DFT results

CrMoP2 (P-3m1), 3/3 SL / HSE06 / formation energy: -0.38 eV/atom
BaScN3 (Pm-3m) / HSE06 / density of states within about 0.4 eV of the Fermi level: 0.830 states/eV per atom / highest zone-centre vibration of the computed cell: 554.5 cm⁻¹